Simulation summary

## Ni2Lu7Te2 (space group #44)
PBEsol results
bulk modulus: 71 GPa

## MnP-type PdGe (space group Pnma), (011) surface
RPBE results
work function: 4.40 eV

## BaSr2P2O8 (space group #166), neutral Ba vacancy
r2SCAN results
change of the net moment by a vacancy: 2 μB

## V2ZrCaO8 (space group #119)
an optimally tuned hybrid (PBE-based) results
tuned share of exact exchange at short range: 21.7 %
spread of the Wannier function that it's tuned on: 1.04 Å²

## TlCdI3 (space group Pnma)
HSE06 results
calculated band gap: 2.83 eV

## Ag2Ba3S4 (space group #12)
r2SCAN results
density: 5.22 g/cm³
energy above competing phases: 25 meV/atom
cohesive energy: 4.28 eV/atom

## gamma-dicalcium silicate, interstitial Li
r2SCAN results
volume that one added Li atom takes up: 8.4 Å³

## calcium orthogermanate (space group #142), neutral O vacancy, O-rich
r2SCAN results
formation energy: 5.03 eV

## Hg2Ga(BC4N4)3(CN)4 (space group P3m1)
HSE06+D3 results
calculated band gap: 6.18 eV

## CaF2-type cobalt disilicide
r²SCAN+rVV10 results
formation energy: -0.42 eV/atom
experimental value: formation enthalpy = -24.6 kcal/mol (298 K)

## Pt4Ge (space group #65)
r2SCAN results
surface energy of the lowest termination of the easiest face: 1.09 J/m²
work function of the lowest termination of the easiest face: 4.62 eV

## SnCrS3 (space group #148)
r²SCAN+rVV10 results
formation energy: -0.73 eV/atom